First-principles data

We ran r2SCAN+rVV10 on a substitutional Fe impurity at the Pd site in BaPdAg2In4 (R-3m, rhombohedral) (sublattice concentration 1/4) and found that its substitution energy is 1.8 eV.

We ran DFT-r2SCAN on MgYSc (P4/nmm, tetragonal) and found that its unit cell dimension a is 3.394 Å, its lattice constant c is 13.98 Å, its ρ_calc is 3.263 g/cm^3, its average nearest-neighbour interatomic distance is 3.260 Å and its min. internuclear distance is 3.107 Å.